Computed values

Ca-Si co-doped wurtzite AlN with 16.7% Ca and 16.7% Si on the cation sites, (0001) film, -2% epitaxial strain, one Al32Ca8Si8N48 SQS supercell, single-domain state by DFT (PBEsol) (remark: not checked against measurements) → elastic stiffness constant C11 315 GPa, elastic stiffness constant C12 144 GPa, elastic stiffness constant C13 104 GPa, elastic stiffness constant C33 311 GPa, elastic stiffness constant C44 77 GPa
gaseous SiClI2, name: chlorodiiodosilyl radical by B2GP-PLYP-D3(BJ)//ωB97X-D3(BJ) → adiabatic IP 7.35 eV